DFT results

At the r2SCAN+rVV10 level, C<sub>3</sub>H<sub>3</sub>KO<sub>3</sub> (#14) shows an electron mass (along b) of 2.4 m_e and an electron mass (along a) of 3.2 m_e.

At the r2SCAN shifted to the HSE06 gap level, SnZnK<sub>2</sub>O<sub>4</sub> (#82) shows a refractive index at long wavelengths of 1.76, an electronic permittivity of 3.09, a refractive index at 589 nm of 1.80, a birefringence at long wavelengths of 0.036, a birefringence at 589 nm of 0.031 and a Abbe number of 23.